{"compound": "the gas-phase dissociative ionization e⁻ + Ni(CO)3(py) → Ni(CO)3 + pyridine⁺ + 2 e⁻", "system": "py: pyridine", "method": "PBE0-D3(BJ)//ωB97X-D3(BJ)", "remark": "not checked against measurements; the double hybrid and the other functionals disagree", "0 K thermochemical threshold energy [eV]": 9.67}
{"compound": "the gas-phase ion-pair formation e⁻ + Si(tBu)F2 → SiF2⁻ + tBu⁺ + e⁻", "method": "PBE0-D3(BJ)//ωB97X-D3(BJ)", "remark": "not checked against measurements", "0 K thermochemical threshold energy [eV]": 7.76}
{"compound": "fragmentation of an isolated W(CO)2(NH3) molecule into W(CO)(NH3)⁻ and CO upon electron attachment", "method": "CCSD(T)//ωB97X-D3(BJ)", "remark": "not checked against measurements", "0 K thermochemical threshold energy [eV]": 1.39}
{"compound": "gas-phase dissociative ionization e⁻ + AlHMe → AlMe + H⁺ + 2 e⁻", "method": "PBE0-D3(BJ)//ωB97X-D3(BJ)", "remark": "not checked against measurements", "0 K thermochemical threshold energy [eV]": 15.65}
{"compound": "gas-phase dissociative ionization e⁻ + Si(O)MeF → SiMeF⁺ + O + 2 e⁻", "method": "CCSD(T)//ωB97X-D3(BJ)", "remark": "not checked against measurements", "0 K thermochemical threshold energy [eV]": 15.06}
{"compound": "gas-phase dissociative electron attachment e⁻ + As(tBu)Cl2 → AsCl2 + tBu⁻", "method": "ωB97M-V//ωB97X-D3(BJ)", "remark": "not checked against measurements", "0 K thermochemical threshold energy [eV]": 2.61}
{"compound": "the gas-phase dissociative electron attachment e⁻ + TiCl2(OtBu) → TiCl(OtBu) + Cl⁻", "method": "B2GP-PLYP-D3(BJ)//ωB97X-D3(BJ)", "remark": "not checked against measurements", "0 K thermochemical threshold energy [eV]": 1.26}
{"compound": "dissociative electron attachment to gas-phase WO(NH2) yielding W(NH2)⁻ + O", "method": "r2SCAN-D4//ωB97X-D3(BJ)", "remark": "not checked against measurements", "0 K thermochemical threshold energy [eV]": 7.18}
{"compound": "fragmentation of an isolated HfCl(OH) molecule into HfCl⁻ and OH upon electron attachment", "method": "CCSD(T)//ωB97X-D3(BJ)", "remark": "not checked against measurements; the spin-orbit correction may lower a closed shell slightly too much", "0 K thermochemical threshold energy [eV]": 5.44}
{"compound": "gas-phase dissociative ionization e⁻ + ReO3Me → ReO3⁺ + CH3 + 2 e⁻", "method": "B2GP-PLYP-D3(BJ)//ωB97X-D3(BJ)", "remark": "not checked against measurements", "0 K thermochemical threshold energy [eV]": 13.75}
{"compound": "gas-phase dissociative ionization e⁻ + SnMeF3 → SnF3 + CH3⁺ + 2 e⁻", "method": "B2GP-PLYP-D3(BJ)//ωB97X-D3(BJ)", "remark": "not checked against measurements", "0 K thermochemical threshold energy [eV]": 12.80}
{"compound": "gas-phase ion-pair formation e⁻ + SiMe3(NH2) → SiMe3⁺ + NH2⁻ + e⁻", "method": "CCSD(T)//ωB97X-D3(BJ)", "remark": "not checked against measurements", "0 K thermochemical threshold energy [eV]": 10.18}